Computed values

As2Se3, sheet by r²SCAN -> conduction band minimum below the vacuum level 4.59 eV
Al2 Ge2 Yb1 (P-3m1), (0001)-oriented surface, 6.7 Å thick film by r²SCAN (remark: 4f levels left out) -> conduction band minimum below the vacuum level 3.94 eV